Calculated properties

MACE-MPA-0 (machine-learned potential) gives ordered Hg$_{0.25}$Cd$_{0.75}$S$_{0.75}$Se$_{0.25}$ (space group P3m1, #156) a bulk modulus K of 47 GPa.
HSE06@PBE gives Al1 As3 Ga2 (space group Imm2, #44) (+0.8% biaxial strain in the (001) plane) a calculated E$_{gap}$ of 1.5 eV.